Calculated properties

formula & symmetry & method & mass density [g/cm^3] \\
\hline
La₅Zn₄ & C2/m & r2SCAN & 6.11 \\